First-principles data

According to PET-OMat-S (machine-learned potential), Mg2Sc2Au4B in I4/mmm (remark: doubtful: the cell is unstable against strain in DFT) has a C11 of 93.35 GPa, a C12 of 98.31 GPa, a C13 of 71.96 GPa, a C33 of 143.1 GPa and a C44 of 12.45 GPa.
According to r2SCAN+D3(BJ), S in C2221 (+1.5% biaxial strain in the (001) plane) has a strain energy per atom of 0.488 meV per atom and a mean biaxial stress (tension positive) of 0.294 GPa.
According to WC, the Mo-Ni-Al compound MoNi2Al in P4/mmm, #123 has a density of states within about 0.2 eV of the Fermi energy of 0.777 states/eV per atom and a ⟨v_F⟩ of 3.810 10⁵ m/s.
According to r2SCAN, Pb2HgSn3Se6 in C2/m (remark: doubtful: the gap is so narrow that the bands may be inverted) has an average electron effective mass of 0.16 m_e.
According to vdW-DF-C09, SrPtZn in P-6m2 (remark: without LO-TO splitting) has a top zone-centre optical mode of 202 1/cm.
According to LDA, Al2 Ge1 Si1 Te6 in Cm, #8 has a K_0 of 30 GPa.
According to HSE06, the lanthanum phosphide La2P in Pnnm, #58 (remark: without LO-TO splitting) has a top zone-centre optical mode of 271 1/cm.
At the r2SCAN level, the Hf-Ir-Au compound Hf4IrAu in P4/mmm, #123 (ε_[001] = +2%, uniaxial) (remark: without LO-TO splitting) shows a top zone-centre optical mode of 177 1/cm.
At the r2SCAN level, the calcium palladium bromide CaPdBr5 in C2/c, #15 shows a density of states within about 0.4 eV of the Fermi energy of 0.125 states/eV per atom.
At the SG4 level, the lead tin sulfide Pb2SnS3 in Immm, #71 (under biaxial strain of +1.5% in the (010) plane) shows an average volume per atom of 25 A^3/atom.
At the r2SCAN level, In2 N1 P1 in P3m1, #156 (under biaxial strain of +1.5% in the (0001) plane) shows a unit cell dimension a of 3.910 Å, a cell length c of 12.49 Å, a theoretical density of 5.514 g/cc, a mean distance to the closest neighbouring atom of 2.300 Å, a shortest N nearest-neighbour distance of 2.148 Å and a longest center-to-vertex distance in the N coordination polyhedron of 2.316 Å.
At the optB88-vdW level, V2AlC MAX phase in P63/mmc (+1.5% uniaxial strain along [1-100]) shows an average volume per atom of 12 A^3/atom.
At the PBEsol level, the Ru-Cu-Ni compound RuCu3Ni2 in P3m1, #156 shows a lowest ω_opt(Γ) (< 0 if imaginary) of 60.35 1/cm.
According to PET-OMAD-S (machine-learned potential), the Ba-Ir-Cu compound Ba2IrCu in R3m, #160 ((0001)-plane biaxial strain: +1.5%, cell clamped out of plane) has a strain energy per atom of 4.064 meV per atom and a mean biaxial stress (tension positive) of 1.210 GPa.
According to LDA, the lanthanum zinc germanide LaZnGe3 in I-4m2, #119 has a density of states within about 0.2 eV of the Fermi energy of 0.381 states/eV per atom.
According to LDA, ZrTiSi2 in P21/m has a density of states within about 0.2 eV of the Fermi energy of 0.314 states/eV per atom.
At the r2SCAN level, the Ta-Nb-Mn-Fe compound Ta4Nb4MnFe in Cmmm, #65 (ε_[010] = +0.8%, uniaxial) shows a longest center-to-vertex distance in the Fe coordination polyhedron of 2.700 Å and a ⟨ε_⊥⟩ of -0.209 %.
According to PET-OMat-S (machine-learned potential), IrRh2 in P-3m1 has an average volume per atom of 14 A^3/atom.
At the HSE06 level, the Mo-Ni-Al compound MoNi2Al3 in P4/mmm, #123 (remark: doubtful: it includes the strain energy of another functional's geometry) shows an enthalpy of formation of -0.5 eV atom⁻¹.
At the HSE06+D3 level, Ag1 Br6 Li1 Te1 in R3, #146 shows a calculated energy band gap of 3.2 eV.
According to optB88-vdW, S1 Se3 Ta1 W1 in P3m1, #156 has an average volume per atom of 21 A^3/atom.
At the r2SCAN level, MgPdF6 in Fm-3m shows an enthalpy of formation of -2.3 eV atom⁻¹.
At the PBE0-1/3 level, GaAl2P2As in P3m1 (at 1 GPa) shows a calculated energy band gap of 3.3 eV.
At the r2SCAN+D3(BJ) level, Pt1 S2 Se2 Sn1 in P-3m1, #164 (under biaxial strain of +1% in the (0001) plane) (remark: without LO-TO splitting) shows a top zone-centre optical mode of 336 1/cm.
At the r2SCAN level, the magnesium zinc oxide Mg2ZnO3 in Cmc21, #36 shows an average distance between Mg and its 4 nearest neighbours of 1.967 Å.
According to r2SCAN, rock-salt ZrC (ε_[111] = +2%, uniaxial) has a density of states within about 0.2 eV of the Fermi energy of 0.134 states/eV per atom, a strain energy per atom of 6.548 meV per atom and a uniaxial stress (tension positive) of 8.057 GPa.
At the HSE06 level, Ag1 As1 O4 Zn1 in Cmcm, #63 shows a calculated smallest valence-to-conduction band gap at the same k-point of 3.257 eV.
According to PET-OMat-S (machine-learned potential), the cadmium mercury zinc sulfide Cd2HgZnS4 in R3m, #160 (ε_[1-100] = +1%, uniaxial) has a lowest ω_opt(Γ) (< 0 if imaginary) of 27.08 1/cm.
At the PET-OMAD-S (machine-learned potential) level, GaAl3PN3 in Pm shows an average volume per atom of 13 A^3/atom.
At the r2SCAN level, the Ti-Ru compound Ti5Ru3 in P4/mmm, #123 shows an enthalpy of formation of -0.6 eV atom⁻¹.
According to HSE06, the lithium silver iodide LiAg3I4 in I-42m, #121 has a calculated energy band gap of 3.1 eV.
According to PBEsol, the hafnium platinum nickel germanide Hf2PtNiGe2 in P-4m2, #115 (remark: doubtful: the gap is so narrow that the bands may be inverted) has a directionally averaged hole effective mass (harmonic mean) of 0.433 m_e.